Simulation summary

Calculations on a freestanding 0.68 nm thick membrane with (110) surface orientation, made of tetragonal tungsten disilicide (I4/mmm) (3 atomic layers, with 5.6 Cl atoms/nm² adsorbed in an ordered layer on the top face) with r²SCAN (remark: magnetic here, unlike the bulk, perhaps spuriously) yield a perpendicular offset Δz of Cl above the highest-lying atom of the film of 2.35 Å and a smallest Cl adatom–W nearest-neighbour separation of 2.35 Å.